DFT results

Calculations on CoCp2 adsorbed on bare TiN(100) (non-dissociative adsorption, θ = 0.86 nm⁻²) with r2SCAN+rVV10 yield a shortest bond from adsorbate C to surface Ti of 2.75 Å, a largest change in Co–C bond distance upon adsorption of 0.070 Å and a maximum adsorption-induced C–C bond length change of -0.030 Å.